Sn on Si's site next to interstitial Si in diamond cubic Si [Fd-3m] (charge +1, spin 1/2, about Cs symmetry, nucleus: Si with 4 Si at 2.35 to 2.44 Å and 1 Sn at 2.68 Å, 2.43 Å from the atom with the most spin, mean of 2 alike) was studied in PBEsol on HSE06 geometries (remark: this charge is never the stable one; the isotropic part lacks core polarization), where its isotropic ²⁹Si hyperfine parameter A_iso equals -30.3 MHz and its b(²⁹Si) (A∥ = a + 2b) equals -2.46 MHz.